DFT results

When AsOBr in P2$_{1}$/m is calculated with r2SCAN+rVV10, the magnetic moment is 0.00 Bohr magnetons per atom.
When RbBi in Pmma is calculated with r2SCAN meta-GGA, the α$_{sol}$ (flat surface) is 62 %, the −ε′/ε″ (1550 nm) is 0.00, the reflectance at 1550 nm is 25 %, the ΔR between polarizations at 1550 nm is 32 points and the second-highest principal plasma energy divided by the highest is 0.69.
We ran r2SCAN+rVV10 on K2WP2 in Ibam and found that its magnetic moment is 0.00 Bohr magnetons per atom.
We ran r2SCAN meta-GGA on LiScAl$_{6}$ in Fm$\bar{3}$m and found that its magnetic moment is 0.00 Bohr magnetons per atom.
We ran r2SCAN meta-GGA on Rb$_{2}$TlPb$_{3}$F$_{9}$ in Amm2 and found that its magnetic moment is 0.00 Bohr magnetons per atom.
When In$_{2}$GeI$_{4}$ in Pbam is calculated with r2SCAN+rVV10, the V/N is 38.6 A^3/atom.
When K$_{3}$TaF$_{8}$ in P6$_{3}$mc is calculated with HSE06 hybrid DFT, the magnetic moment is 0.00 Bohr magnetons per atom.
When Pb$_{2}$ZnTeO$_{6}$ in R3 is calculated with r2SCAN meta-GGA, the ΔH$_{f}$ is -1.30 eV per atom.